[HSE] BaCa2MgSnSiO8 (space group P3) (remark: doubtful: the cell and its end members may not have kept one structure): ΔE_mix vs. P-3 BaCa2MgSi2O8 and P-3 BaCa2MgSn2O8 = 29.33 meV per atom